Relaxed structures from a DFT study of these cases:
- an O vacancy with added H near the interface of amorphous ZrO2 on amorphous SiO2
- an O vacancy near the interface of amorphous ZrO2 on amorphous SiO2

They can include metastable forms and reference structures, such as a clean host or a free molecule. Learned potentials proposed many of the starting structures, and made any amorphous part.

A periodic cell (O150Si35Zr40), relaxed in r2SCAN:
225
Lattice="11 0 0 0 11 0 0 0 24.5741" pbc="T T T"
O 5.282 10.109 0.007
Zr 8.134 7.315 0.122
Si 8.065 2.315 0.224
O 7.067 3.628 0.162
Zr 3.306 10.69 0.234
O 0.807 8.611 0.447
O 1.323 3.21 0.541
O 7.089 1.164 0.902
Zr 4.408 7.527 0.943
O 9.399 2.734 1.076
Zr 10.704 4.598 1.136
Zr 10.822 10.235 1.249
O 1.611 0.234 1.292
O 8.828 5.669 1.268
O 6.335 7.962 1.311
O 9.097 8.646 1.445
Zr 7.321 10.002 1.508
O 3.966 0.804 1.88
O 3.379 9.153 1.935
O 9.141 0.113 2.018
Zr 2.283 2.112 2.115
O 0.642 5.911 2.323
O 4.222 3.263 2.472
O 3.488 6.601 2.506
Zr 5.727 1.871 2.586
O 7.467 2.893 2.908
Zr 7.876 4.891 2.943
O 5.836 10.706 2.881
O 0.312 9.102 2.975
O 0.34 1.588 3.053
Zr 9.358 1.864 3.161
O 9.857 4.109 3.21
Zr 1.758 7.621 3.264
O 1.758 3.62 3.426
O 5.938 5.407 3.4
O 7.683 9.238 3.382
Zr 3.726 10.404 3.546
Zr 9.464 8.331 3.568
Zr 3.943 4.917 3.715
O 8.336 6.623 3.97
O 2.752 1.105 4.094
Zr 0.352 5.049 4.375
O 8.312 0.59 4.46
O 2.804 8.769 4.549
O 5.645 1.611 4.566
O 0.027 7.139 4.562
O 2.257 5.963 4.671
Zr 6.699 10.232 4.848
Zr 1.157 2.044 5.05
O 6.054 8.275 5.188
O 10.006 2.346 5.265
O 7.544 4.41 5.257
Zr 6.648 6.347 5.333
O 4.675 10.355 5.313
O 3.831 3.698 5.404
O 9.357 9.053 5.503
O 0.329 0.166 5.606
O 4.649 6.125 5.673
O 1.217 3.892 5.896
O 10.076 5.28 6.014
Zr 4.426 1.864 6.125
Zr 9.302 0.335 6.226
Zr 4.209 8.329 6.261
Zr 8.86 3.646 6.493
Zr 10.012 7.311 6.525
Zr 2.755 5.134 6.677
O 2.345 1.513 6.758
O 7.373 10.58 6.758
O 7.906 6.825 6.897
O 0.749 8.284 7.207
Zr 1.181 10.266 7.166
O 3.065 9.738 7.328
O 8.439 1.795 7.368
O 5.808 2.728 7.464
O 3.117 6.978 7.491
O 4.854 0.493 7.628
O 5.323 8.329 7.897
O 10.221 10.487 7.938
O 3.363 3.737 8.116
O 1.221 5.436 8.116
Zr 6.75 0.843 8.273
O 0.033 2.913 8.281
O 8.696 4.405 8.33
O 10.01 6.825 8.486
Zr 1.85 2.341 8.681
Zr 7.917 6.27 8.913
O 1.566 0.264 9.031
Zr 1.646 7.308 8.987
O 5.885 5.487 9.071
Zr 3.802 10.565 9.142
Zr 5.113 3.627 9.208
Zr 10.581 4.695 9.301
Zr 4.901 7.443 9.594
O 8.26 0.13 9.729
O 3.752 1.684 9.732
O 3.211 8.665 9.666
O 5.821 10.462 9.698
O 6.607 2.355 9.943
O 6.992 7.783 9.932
Zr 10.334 10.377 9.943
O 0.469 8.705 10.037
O 3.295 6.182 10.126
O 9.092 5.816 10.432
O 1.425 3.456 10.541
O 0.773 6.05 10.618
O 9.714 3.386 10.838
Zr 8.335 1.893 10.952
O 9.132 9.08 11.023
Zr 7.137 9.551 10.978
O 10.335 0.932 11.223
O 4.111 3.809 11.189
Zr 10.251 7.329 11.316
O 5.147 8.501 11.491
O 3.766 10.748 11.497
Zr 2.503 5.13 11.567
Zr 3.965 1.836 11.778
Zr 0.172 2.672 12.041
O 7.316 0.23 12.192
Si 4.202 9.47 12.393
O 2.151 1.826 12.615
O 9.053 6.595 12.745
O 7.862 2.537 12.769
O 0.404 7.786 12.882
O 5.359 1.755 13.142
O 0.714 4.354 13.168
O 3.29 5.979 13.199
O 2.982 8.82 13.231
Si 6.912 1.35 13.329
O 7.319 8.41 13.358
O 5.242 9.95 13.582
O 0.047 1.839 13.903
Si 8.408 7.329 13.973
Si 1.548 1.343 14.103
O 1.639 10.769 14.229
Si 0.077 7.626 14.449
Si 6.076 8.802 14.365
O 9.365 4.244 14.486
Si 4.18 6.177 14.523
O 5.199 7.458 14.479
Si 10.966 4.586 14.627
Si 2.32 9.372 14.611
O 7.269 0.896 14.818
O 4.94 4.752 14.757
O 9.56 8.142 14.79
O 7.661 6.253 14.938
O 0.208 6.124 14.993
O 2.553 2.048 15.127
O 1.175 8.473 15.264
Si 8.258 4.848 15.506
O 6.839 9.437 15.654
O 3.439 9.56 15.77
O 0.487 3.787 15.93
O 7.031 3.872 15.948
O 3.368 6.442 15.919
Si 7.503 10.895 16.043
Si 5.423 4.008 16.12
O 4.749 2.551 16.371
O 9.057 10.967 16.506
Si 3.226 2.064 16.598
O 9.13 5.157 16.825
O 0.185 1.442 17.116
O 3.034 0.628 17.285
Si 0.722 2.99 17.3
Si 3.32 10.054 17.309
O 6.7 0.386 17.352
O 4.897 4.892 17.387
Si 4.093 6.307 17.368
O 2.33 3.042 17.526
O 5.238 7.429 17.596
Si 9.871 0.688 17.714
O 4.686 9.891 18.083
O 2.305 9.145 18.171
Si 8.846 5.687 18.304
O 7.526 6.559 18.312
O 9.037 1.854 18.512
O 3.01 6.562 18.538
Si 6.108 10.427 18.494
O 0.015 3.549 18.655
Si 6.384 7.568 18.732
O 6.984 9.08 18.739
O 10.089 6.594 18.754
O 10.223 10.568 18.83
O 8.604 4.397 19.247
Si 9.6 3.136 19.347
Si 2.529 7.949 19.256
O 5.948 0.269 19.838
O 1.125 7.701 19.939
Si 10.611 7.253 20.117
O 5.848 7.145 20.203
O 3.572 8.374 20.441
Si 9.829 10.193 20.358
O 9.775 8.587 20.514
O 8.387 10.782 20.775
O 9.693 2.823 20.948
Si 6.988 0.539 21.02
O 7.187 2.13 21.1
O 10.496 6.124 21.28
Si 4.702 7.551 21.274
O 10.944 10.868 21.324
Si 8.386 2.849 21.909
O 3.992 6.237 21.9
O 7.883 4.324 22.335
O 6.296 0.007 22.371
O 5.431 8.489 22.406
O 1.139 7.423 22.733
Si 0.471 0.28 22.785
O 1.043 1.812 22.783
Si 10.77 6.501 22.833
O 2.662 4.041 22.941
O 5.254 4.179 22.915
Si 3.918 5.099 23.071
O 1.756 10.211 23.108
O 8.582 2.003 23.286
Si 6.142 9.681 23.252
Si 6.719 4.592 23.444
O 9.539 7.382 23.354
Si 2.055 2.727 23.684
Si 1.66 8.597 23.677
O 10.938 5.26 23.855
O 6.746 6.13 23.861
O 7.542 9.281 23.969
O 10.454 10.971 23.973
O 3.235 8.553 24.051
O 3.184 1.691 24.224
O 3.926 5.871 24.485

A periodic cell (HO150Si35Zr40, net moment 1 μB), relaxed in r2SCAN:
226
Lattice="11 0 0 0 11 0 0 0 24.5741" pbc="T T T"
O 7.049 3.712 0.092
Zr 8.061 7.369 0.123
Si 8.012 2.394 0.208
Zr 3.297 10.784 0.239
O 0.772 8.721 0.519
O 1.237 3.295 0.558
O 7.046 1.272 0.935
Zr 4.341 7.601 0.915
O 9.322 2.822 1.099
Zr 10.629 4.658 1.181
O 6.26 8.004 1.242
O 1.608 0.308 1.276
Zr 10.794 10.379 1.328
O 9.048 8.746 1.403
O 8.732 5.872 1.505
Zr 7.264 10.099 1.496
O 3.981 0.888 1.892
O 3.37 9.257 1.945
O 9.039 0.161 2.031
Zr 2.248 2.154 2.108
O 0.643 5.933 2.324
O 4.18 3.372 2.524
O 3.458 6.698 2.507
Zr 5.68 1.965 2.737
O 0.218 1.554 2.985
O 7.397 3.036 3.009
O 0.217 9.16 3.004
O 5.843 10.797 2.962
Zr 9.274 1.926 3.159
Zr 7.88 5.02 3.211
O 9.829 4.168 3.261
Zr 1.687 7.696 3.263
O 7.534 9.116 3.318
Zr 9.354 8.288 3.437
O 1.638 3.582 3.454
Zr 3.732 10.474 3.555
Zr 3.95 5.053 3.722
O 5.949 5.483 3.689
O 2.58 1.054 3.98
O 8.192 0.611 4.415
Zr 0.373 5.058 4.401
O 8.355 6.655 4.377
O 10.937 7.166 4.491
O 2.735 8.805 4.575
O 5.38 1.709 4.68
O 2.203 6.027 4.664
Zr 6.715 10.091 4.905
Zr 1.143 2.034 5.054
O 10 2.366 5.249
O 4.714 10.193 5.281
O 3.863 3.868 5.397
O 9.234 9.113 5.352
O 7.625 4.409 5.517
O 6.174 8.162 5.53
O 0.292 0.181 5.668
O 4.478 6.284 5.676
Zr 6.536 6.194 5.784
O 1.253 3.916 5.898
Zr 9.22 0.375 6.143
O 10.173 5.346 6.122
Zr 4.156 8.382 6.242
Zr 9.831 7.357 6.325
Zr 4.465 2.177 6.419
O 2.416 1.61 6.708
Zr 9.066 3.65 6.666
Zr 2.773 5.172 6.69
O 7.316 10.653 6.777
O 8.053 6.788 7.159
O 0.497 8.085 7.224
Zr 0.92 10.134 7.217
O 8.403 1.841 7.264
O 2.843 9.706 7.429
O 4.894 0.545 7.643
O 3.194 7.024 7.596
O 5.934 2.871 7.686
O 9.887 10.332 7.823
O 3.43 3.674 8.029
O 5.121 8.744 8.01
O 0.04 3.028 8.141
O 1.26 5.517 8.126
O 5.834 5.752 8.187
Zr 6.788 0.965 8.339
Zr 1.851 2.244 8.646
O 8.809 4.231 8.614
O 1.009 0.393 8.789
Zr 1.667 7.417 8.922
Zr 7.801 6.043 9.078
Zr 4.012 10.356 9.093
Zr 5.119 3.987 9.363
Zr 10.843 4.63 9.366
O 9.812 6.516 9.364
Zr 4.897 7.36 9.449
O 3.396 1.316 9.659
O 6.074 10.449 9.744
O 8.448 1.093 9.762
O 3.185 8.508 9.788
O 0.426 8.919 9.775
Zr 10.155 10.753 9.824
O 6.937 7.605 9.94
O 3.772 5.778 10.05
O 5.997 2.204 10.179
O 6.876 4.633 10.326
O 1.404 3.535 10.433
O 1.071 6.248 10.631
Zr 7.997 2.902 10.697
O 9.067 9.265 10.802
O 9.847 3.748 11.043
Zr 10.414 7.644 11.076
O 10.893 0.934 11.189
O 4.022 3.649 11.183
Zr 7.055 9.364 11.152
O 3.872 10.576 11.444
O 5.108 8.311 11.455
Zr 4.213 1.668 11.582
Zr 2.604 5.066 11.616
Zr 0.24 2.622 12.07
O 8.942 6.622 12.074
O 7.371 10.886 12.345
Si 4.179 9.29 12.371
O 2.373 1.898 12.524
O 7.939 2.414 12.588
O 0.389 7.812 12.763
O 5.494 1.596 13.072
Si 7.055 1.198 13.22
O 1.02 4.344 13.187
O 3.489 5.92 13.184
O 7.262 8.208 13.177
O 2.933 8.677 13.2
Si 8.387 7.047 13.508
O 5.216 9.745 13.573
O 0.301 1.856 13.937
Si 1.845 1.423 14.012
O 2.018 10.857 14.183
Si 0.07 7.592 14.321
Si 6.162 8.68 14.33
O 7.702 5.862 14.361
O 9.642 4.165 14.46
O 9.465 7.79 14.475
Si 0.239 4.569 14.632
Si 4.32 6.055 14.557
O 5.356 7.322 14.609
Si 2.321 9.342 14.559
O 7.465 0.93 14.761
O 5.065 4.625 14.784
O 0.434 6.144 14.901
O 2.762 2.189 15.079
O 0.97 8.666 15.113
Si 8.397 4.762 15.336
O 7.032 9.401 15.491
O 3.404 9.289 15.759
O 7.214 3.805 15.931
O 3.461 6.304 15.93
Si 7.651 10.866 15.942
O 0.681 3.861 16.015
Si 5.596 3.917 16.148
O 4.929 2.462 16.435
O 9.192 10.907 16.463
Si 3.381 2.012 16.558
O 9.118 5.454 16.605
O 3.094 0.518 17.071
O 0.297 1.426 17.068
O 6.806 0.305 17.242
Si 3.359 9.949 17.233
Si 0.886 2.942 17.321
O 5.058 4.837 17.393
Si 4.199 6.225 17.38
O 2.491 2.924 17.565
O 5.321 7.369 17.626
Si 9.991 0.657 17.666
O 4.756 9.85 17.959
Si 8.931 5.729 18.176
O 2.351 9.104 18.172
O 7.617 6.566 18.422
Si 6.167 10.399 18.397
O 9.139 1.813 18.455
O 3.099 6.511 18.536
O 0.16 3.471 18.677
O 10.197 6.562 18.709
O 7.028 9.064 18.729
H 6.322 2.961 18.764
Si 6.442 7.551 18.78
O 10.343 10.567 18.814
O 8.719 4.352 18.984
Si 2.593 7.901 19.241
Si 9.688 3.109 19.277
O 5.982 0.283 19.715
O 1.21 7.61 19.956
Si 10.671 7.23 20.092
O 5.898 7.162 20.259
Si 9.873 10.199 20.325
O 3.63 8.394 20.402
O 9.863 8.591 20.456
O 8.399 10.751 20.681
Si 7.003 0.516 20.925
O 9.674 2.873 20.893
O 7.204 2.1 21.05
O 10.483 6.155 21.298
Si 4.715 7.571 21.287
O 10.9 10.914 21.358
Si 8.367 2.868 21.859
O 3.948 6.28 21.891
O 7.814 4.34 22.223
O 6.284 10.984 22.263
O 5.392 8.499 22.457
Si 0.417 0.349 22.818
O 0.99 1.883 22.801
O 1.056 7.506 22.799
O 5.202 4.225 22.883
Si 10.682 6.588 22.851
O 2.593 4.12 22.957
Si 3.875 5.148 23.065
O 1.706 10.291 23.136
Si 6.117 9.728 23.233
O 8.564 2.073 23.273
O 9.444 7.48 23.322
Si 6.688 4.635 23.364
Si 1.982 2.813 23.709
Si 1.589 8.69 23.727
O 6.761 6.173 23.768
O 10.783 5.361 23.912
O 10.416 0.054 24.023
O 7.507 9.355 23.978
O 3.177 8.639 24.063
O 3.123 1.805 24.276
O 3.907 5.926 24.477
O 5.265 10.223 24.545

A periodic cell (HO150Si35Zr40, net moment 1 μB), relaxed in r2SCAN:
226
Lattice="11 0 0 0 11 0 0 0 24.5741" pbc="T T T"
O 7.061 3.678 0.048
Zr 8.058 7.348 0.119
Si 8.008 2.352 0.186
Zr 3.279 10.765 0.262
O 0.735 8.687 0.456
O 1.231 3.269 0.553
O 7.047 1.234 0.913
Zr 4.314 7.581 0.938
O 9.329 2.771 1.048
Zr 10.605 4.651 1.162
O 6.244 7.989 1.212
O 1.561 0.302 1.261
Zr 10.782 10.317 1.285
O 8.711 5.807 1.422
O 9.03 8.71 1.405
Zr 7.269 10.085 1.508
O 3.958 0.874 1.888
O 3.385 9.258 1.928
O 9.066 0.141 2.033
Zr 2.252 2.16 2.124
O 0.594 5.954 2.282
O 4.204 3.344 2.493
O 3.43 6.683 2.52
Zr 5.683 1.944 2.738
O 0.25 1.665 3.014
O 7.402 3.012 2.96
O 0.223 9.162 2.99
O 5.831 10.794 2.954
Zr 9.285 1.932 3.156
O 9.821 4.144 3.232
Zr 7.881 4.998 3.172
Zr 1.665 7.653 3.311
O 7.531 9.135 3.329
O 1.766 3.67 3.439
Zr 9.367 8.333 3.485
O 5.933 5.465 3.632
Zr 3.7 10.466 3.575
Zr 3.922 5.008 3.708
O 2.576 1.065 3.986
O 8.329 6.66 4.324
O 8.201 0.617 4.41
Zr 0.406 5.076 4.354
O 10.914 7.183 4.52
O 2.748 8.824 4.588
O 5.41 1.716 4.692
O 2.243 6.042 4.722
Zr 6.706 10.136 4.909
Zr 1.122 2.091 5.047
O 9.958 2.356 5.27
O 4.706 10.227 5.294
O 3.904 3.889 5.413
O 9.224 9.12 5.405
O 7.601 4.402 5.47
O 6.188 8.213 5.526
O 0.294 0.212 5.676
Zr 6.56 6.234 5.679
O 4.525 6.316 5.69
O 1.294 3.913 5.926
O 10.167 5.326 6.111
Zr 9.222 0.4 6.157
Zr 4.173 8.4 6.245
Zr 9.852 7.341 6.348
Zr 4.482 2.197 6.426
Zr 9.029 3.678 6.64
O 2.443 1.619 6.719
Zr 2.772 5.204 6.68
O 7.311 10.685 6.789
O 8.037 6.742 7.138
O 0.502 8.119 7.245
Zr 0.934 10.17 7.217
O 8.412 1.859 7.296
O 2.852 9.723 7.435
O 3.209 7.049 7.614
O 4.904 0.57 7.661
O 5.949 2.89 7.719
O 9.909 10.382 7.849
O 5.13 8.775 8.025
O 3.448 3.701 8.051
O 1.257 5.546 8.132
O 0.059 3.025 8.191
Zr 6.803 0.985 8.35
O 5.803 5.764 8.283
Zr 1.883 2.269 8.62
O 8.819 4.247 8.617
O 1.055 0.397 8.82
Zr 1.679 7.443 8.927
Zr 7.787 6.042 9.076
Zr 4.001 10.389 9.091
O 9.805 6.546 9.347
Zr 5.119 4.013 9.379
Zr 10.851 4.651 9.36
Zr 4.902 7.392 9.455
O 3.414 1.355 9.685
O 8.454 1.1 9.798
O 3.187 8.548 9.806
O 0.427 8.937 9.809
O 6.081 10.473 9.761
Zr 10.19 10.774 9.841
O 6.947 7.631 9.948
O 3.745 5.829 10.085
O 6.003 2.221 10.225
O 6.902 4.634 10.354
O 1.425 3.578 10.465
O 1.058 6.269 10.63
Zr 8.015 2.913 10.714
O 9.076 9.298 10.824
O 9.86 3.77 11.064
Zr 10.396 7.649 11.053
Zr 7.061 9.387 11.134
O 10.901 0.951 11.239
O 4.038 3.692 11.218
O 5.114 8.341 11.48
O 3.901 10.62 11.473
Zr 4.255 1.706 11.582
Zr 2.611 5.109 11.62
O 8.896 6.625 12.035
Zr 0.272 2.658 12.057
Si 4.17 9.316 12.377
O 7.344 10.855 12.428
O 2.404 1.931 12.544
O 7.951 2.402 12.613
O 0.361 7.736 12.766
O 5.497 1.613 13.13
O 2.869 8.721 13.141
Si 7.053 1.205 13.247
O 1.027 4.386 13.216
O 3.5 5.949 13.233
O 7.22 8.189 13.191
Si 8.342 7.019 13.469
O 5.162 9.725 13.642
Si 1.863 1.464 14.015
O 0.334 1.941 13.972
O 1.964 10.893 14.203
O 7.669 5.803 14.301
Si 0.023 7.564 14.316
Si 6.147 8.673 14.35
O 9.652 4.146 14.504
O 9.414 7.74 14.465
Si 2.239 9.359 14.5
Si 0.246 4.575 14.647
Si 4.321 6.056 14.603
O 5.372 7.315 14.719
O 7.476 0.959 14.814
O 5.063 4.615 14.828
O 0.409 6.148 14.964
O 2.803 2.184 15.11
O 0.885 8.696 15.073
Si 8.384 4.764 15.314
O 7.059 9.409 15.499
O 3.318 9.254 15.695
Si 7.754 10.83 15.898
O 7.231 3.801 15.977
O 3.459 6.268 15.988
O 0.694 3.887 16.06
Si 5.607 3.907 16.176
O 9.354 10.844 16.299
O 4.985 2.43 16.492
Si 3.43 1.982 16.576
O 9.074 5.528 16.565
O 0.382 1.414 17.039
O 3.107 0.498 17.101
Si 3.452 9.931 17.137
Si 0.96 2.939 17.31
O 7.173 0.272 17.375
O 5.077 4.809 17.442
Si 4.171 6.171 17.442
Si 10.136 0.54 17.517
O 4.995 9.922 17.507
O 2.548 2.914 17.587
O 5.245 7.347 17.763
H 8.181 1.632 18.149
Si 8.921 5.756 18.135
O 2.578 9.099 18.199
O 9.144 1.821 18.261
Si 6.248 10.348 18.348
O 7.585 6.523 18.457
O 3.045 6.432 18.584
O 0.194 3.359 18.697
O 10.194 6.557 18.687
O 6.984 8.995 18.825
O 10.364 10.591 18.777
O 8.736 4.321 18.885
Si 6.406 7.481 18.877
Si 9.72 3.149 19.277
Si 2.639 7.872 19.26
O 5.91 0.242 19.634
O 1.188 7.716 19.884
Si 10.673 7.252 20.065
Si 9.855 10.204 20.295
O 5.919 7.057 20.356
O 3.676 8.334 20.424
O 9.819 8.6 20.391
O 8.369 10.795 20.516
O 9.605 2.788 20.831
Si 6.937 0.472 20.859
O 7.146 2.062 20.948
O 10.495 6.165 21.251
O 10.86 10.923 21.325
Si 4.721 7.507 21.358
Si 8.287 2.807 21.825
O 3.906 6.24 21.926
O 7.772 4.29 22.157
O 6.279 10.906 22.192
O 5.391 8.454 22.497
O 1.051 7.501 22.736
Si 0.402 0.327 22.804
O 0.962 1.864 22.782
Si 10.686 6.568 22.83
O 5.189 4.193 22.878
O 2.579 4.082 22.953
Si 3.856 5.101 23.099
O 1.687 10.266 23.088
O 8.496 2.005 23.216
Si 6.113 9.704 23.244
Si 6.679 4.612 23.341
O 9.435 7.45 23.292
Si 1.962 2.778 23.712
O 6.774 6.151 23.716
Si 1.585 8.67 23.688
O 10.808 5.327 23.854
O 10.378 0.019 23.978
O 7.511 9.353 23.97
O 3.163 8.611 24.053
O 3.11 1.763 24.241
O 3.907 5.882 24.504
O 5.252 10.246 24.512

A periodic cell (HO150Si35Zr40, net moment 1 μB), relaxed in r2SCAN:
226
Lattice="11 0 0 0 11 0 0 0 24.5741" pbc="T T T"
Zr 8.078 7.349 0.125
Si 8.014 2.373 0.201
Zr 3.301 10.768 0.263
O 1.262 3.288 0.54
O 0.771 8.709 0.471
O 7.036 1.266 0.912
Zr 4.33 7.579 0.935
O 9.326 2.795 1.071
Zr 10.612 4.644 1.175
O 6.263 7.95 1.192
O 1.588 0.313 1.252
Zr 10.797 10.342 1.293
O 8.713 5.82 1.445
O 9.052 8.726 1.394
Zr 7.278 10.094 1.5
O 3.973 0.878 1.892
O 3.4 9.261 1.925
O 9.056 0.154 2.011
Zr 2.263 2.164 2.116
O 0.597 5.957 2.279
O 4.202 3.352 2.504
O 3.429 6.673 2.501
Zr 5.683 1.948 2.748
O 0.237 1.635 2.989
O 7.396 3.03 2.959
O 0.226 9.175 2.99
O 5.841 10.791 2.953
Zr 9.278 1.933 3.159
O 9.825 4.144 3.246
Zr 7.889 5.011 3.206
Zr 1.666 7.657 3.295
O 7.523 9.106 3.299
O 1.732 3.651 3.434
Zr 9.371 8.329 3.464
Zr 3.71 10.466 3.572
Zr 3.935 5.02 3.723
O 5.94 5.473 3.659
O 2.574 1.06 3.978
O 8.188 0.608 4.394
Zr 0.404 5.079 4.356
O 8.35 6.664 4.362
O 10.922 7.187 4.502
O 2.745 8.821 4.579
O 5.392 1.71 4.691
O 2.242 6.037 4.713
Zr 6.714 10.098 4.896
Zr 1.115 2.076 5.032
O 9.957 2.339 5.257
O 4.715 10.205 5.287
O 3.881 3.874 5.408
O 9.2 9.133 5.375
O 7.617 4.399 5.484
O 6.18 8.182 5.52
O 0.282 0.194 5.655
Zr 6.548 6.209 5.726
O 4.509 6.295 5.692
O 1.276 3.901 5.918
Zr 9.21 0.383 6.142
O 10.167 5.33 6.111
Zr 4.16 8.381 6.237
Zr 9.83 7.342 6.314
Zr 4.459 2.18 6.422
Zr 9.053 3.658 6.646
O 2.417 1.599 6.706
Zr 2.753 5.187 6.682
O 7.3 10.665 6.775
O 8.041 6.755 7.151
O 0.478 8.103 7.238
Zr 0.921 10.153 7.195
O 8.394 1.845 7.277
O 2.839 9.705 7.428
O 3.178 7.037 7.598
O 4.887 0.548 7.651
O 5.928 2.872 7.702
O 9.892 10.351 7.827
O 3.425 3.676 8.041
O 5.117 8.744 8.016
O 1.239 5.53 8.149
O 0.03 3.021 8.164
O 5.798 5.747 8.239
Zr 6.786 0.962 8.334
Zr 1.851 2.247 8.608
O 8.802 4.228 8.611
O 1.019 0.381 8.794
Zr 1.655 7.43 8.925
Zr 7.774 6.023 9.067
Zr 3.991 10.363 9.083
Zr 5.103 3.987 9.363
Zr 10.829 4.632 9.369
O 9.772 6.503 9.421
Zr 4.888 7.365 9.451
O 3.382 1.321 9.664
O 6.063 10.443 9.749
O 8.437 1.075 9.775
O 3.176 8.518 9.799
O 0.406 8.912 9.81
Zr 10.162 10.735 9.822
O 6.931 7.591 9.963
O 3.744 5.795 10.064
O 5.982 2.196 10.196
O 6.876 4.615 10.338
O 1.403 3.546 10.444
Zr 7.989 2.889 10.692
O 1.054 6.265 10.656
O 9.052 9.256 10.812
O 9.84 3.732 11.052
Zr 10.395 7.637 11.097
Zr 7.042 9.365 11.138
O 10.887 0.914 11.208
O 4.014 3.657 11.194
O 5.103 8.312 11.475
O 3.863 10.584 11.454
Zr 4.214 1.675 11.565
Zr 2.591 5.075 11.602
Zr 0.249 2.613 12.039
O 8.974 6.603 12.187
Si 4.166 9.295 12.372
O 7.344 10.867 12.375
O 2.377 1.896 12.541
O 7.915 2.409 12.592
O 0.361 7.881 12.796
O 5.468 1.596 13.089
Si 7.027 1.197 13.216
O 0.998 4.364 13.167
O 3.467 5.913 13.212
O 7.247 8.196 13.213
O 2.915 8.684 13.199
Si 8.392 7.076 13.585
O 5.186 9.744 13.596
O 0.295 1.901 13.946
Si 1.824 1.421 14.011
O 1.93 10.848 14.19
Si 0.046 7.623 14.34
Si 6.136 8.681 14.339
O 9.623 4.127 14.476
O 7.731 5.907 14.503
Si 0.218 4.572 14.592
Si 4.31 6.047 14.565
O 5.338 7.319 14.639
O 9.449 7.861 14.551
Si 2.297 9.345 14.551
O 7.431 0.948 14.771
O 5.067 4.616 14.796
O 0.345 6.147 14.892
O 2.746 2.139 15.115
O 0.99 8.633 15.167
Si 8.391 4.706 15.355
O 7.002 9.409 15.51
O 3.396 9.33 15.741
O 7.205 3.758 15.945
Si 7.633 10.874 15.928
O 0.704 3.902 15.988
O 3.475 6.272 15.965
Si 5.585 3.885 16.144
O 9.19 10.93 16.429
O 4.918 2.438 16.463
Si 3.368 1.99 16.588
O 9.145 5.261 16.705
O 0.276 1.476 17.061
O 3.089 0.517 17.163
Si 3.368 9.941 17.227
O 6.847 0.31 17.273
Si 0.888 2.982 17.277
O 5.093 4.795 17.419
Si 4.235 6.185 17.396
Si 9.975 0.682 17.624
O 2.477 2.934 17.578
O 5.382 7.311 17.633
O 4.797 9.805 17.889
Si 9.009 5.816 18.167
O 2.385 9.073 18.172
O 9.121 1.874 18.416
Si 6.178 10.375 18.384
O 7.678 6.559 18.502
O 0.117 3.557 18.624
O 3.155 6.486 18.564
O 10.294 6.571 18.695
O 7.049 9.044 18.731
Si 6.457 7.543 18.807
O 10.33 10.627 18.793
O 8.744 4.425 19.192
Si 2.657 7.887 19.249
Si 9.764 3.039 19.315
O 5.96 0.232 19.716
H 8.232 4.644 20.003
O 1.285 7.589 19.984
Si 10.745 7.248 20.108
O 5.937 7.119 20.279
Si 9.896 10.215 20.307
O 3.708 8.404 20.378
O 9.921 8.605 20.397
O 8.4 10.706 20.653
Si 7.002 0.465 20.909
O 9.732 2.809 20.905
O 7.266 2.05 20.967
O 10.47 6.16 21.276
Si 4.75 7.567 21.306
O 10.918 10.941 21.324
Si 8.395 2.767 21.863
O 3.948 6.291 21.884
O 7.848 4.278 22.071
O 6.307 10.989 22.267
O 5.43 8.51 22.441
Si 0.451 0.338 22.803
O 1.019 1.875 22.78
O 5.25 4.236 22.772
O 1.071 7.484 22.763
O 2.639 4.1 22.942
Si 10.691 6.575 22.855
Si 3.913 5.132 23.045
O 1.726 10.266 23.091
Si 6.138 9.731 23.249
O 8.57 2.003 23.262
Si 6.737 4.633 23.257
O 9.471 7.491 23.312
O 6.865 6.171 23.606
Si 2.013 2.799 23.707
Si 1.609 8.671 23.696
O 10.789 5.32 23.863
O 10.426 0.035 23.978
O 3.191 8.604 24.046
O 7.529 9.358 23.977
O 3.152 1.781 24.25
O 7.095 3.703 24.544
O 3.996 5.891 24.461
O 5.275 10.221 24.54
